First-principles data

With PBEsol ΔSCF on r2SCAN geometries, we obtain for a pair made of a missing oxygen atom and tantalum at the zirconium position in monoclinic zirconium(IV) oxide (charge -1, on the O site with 4 Zr at 2.15 to 2.27 Å, atom: Ta with 6 O at 2.01 to 2.22 Å, part of the defect) (remark: such values missed their lab check, which had only other elements; the frozen core may make Ta's shifts 10 to 20% too large; less sure, as charge may have moved towards the hole) a core-level Ta 4f binding-energy shift (relative to Ta on Zr's site at charge +1) of -2.69 eV.
Calculations on a pair made of yttrium at the zirconium position and tantalum at the hafnium position in ordered Hf<sub>0.5</sub>Zr<sub>0.5</sub>O<sub>2</sub> in Pc (polar orthorhombic phase, Hf and Zr in alternate (001) planes, charge 0, atom: Ta with 7 O at 1.93 to 2.26 Å, part of the defect) with HSE06 ΔSCF on r2SCAN geometries (remark: such values missed their lab check, which had only other elements; the frozen core may make Ta's shifts 10 to 20% too large) yield a core-level Ta 4f binding-energy shift (relative to Ta on Hf's site at charge +1) of -0.24 eV.